First-principles data

At the transition-state theory on HSE06-D3(BJ)//r2SCAN+rVV10 level, tricarbonyl(trimethylenemethane)ruthenium adsorbed on a full inhibitor layer of butyl(dimethylamino)dimethylsilane (bound by SiMe2(nBu)(NMe2) + H* → SiC6H15* + C2H7N; 2.1 per nm²) on a-SiO2 with a surface OH coverage of 4.1 per nm² (cell footprint 1.45 nm², gas pressure set to 10 Pa) (remark: not checked against measurements; one patch of a glass that a learned potential made; the slab has a lower form; with estimated vibrations) shows a log10(equilibrium coverage) of the molecularly adsorbed species at 250 °C, as a fraction of sites and with reactions neglected of -10.1.